Simulation summary

- Zr2S (P63/mmc), Mo substituting for Zr, 1 in 16: GGA-PBEsol substitutional energy 1.95 eV
- Au3 Cu2 Zn3 (P$\bar{6}$2m, hexagonal): PET-OMat-S (machine-learned potential) mean atomic volume 15.9 Å3/atom
- As1 Bi1 Sr1 (Cmcm, orthorhombic), (001)-oriented surface, 6.5 Å thick film: GGA-PBEsol vacuum work function 3.68 eV
- Br2 Cs2 I4 Nb1 (I4/mmm, tetragonal), neutral interstitial Br ($\mathrm{Br_{i}}$), supercell size: 36 atoms, reference: pure elements: GGA-PBEsol energy of formation -0.09 eV
- CaCuZnAl (R3m), (11-20) surface, 8.5 Å film: r²SCAN surface energy per unit area 1.13 J m⁻²
- B4 Co4 Mg1 Sc1 (P4/mmm, tetragonal), Ag replacing Mg (AgMg), substitution level 1/4: HISS DOS within ~0.4 eV of E$_F$ 0.150 states/eV per atom
- Cr4 V5 Zn1 (P4/mmm, tetragonal), (101)-oriented surface, 8.6 Å thick film: HSE12s (remark: doubtful: it includes the strain energy of another functional's geometry) surface energy per unit area 2.98 J m⁻²
- Rh1 Ru3 (Imm2, orthorhombic), (100)-oriented surface, 8.1 Å thick film: r2SCAN+SOC vacuum work function 4.43 eV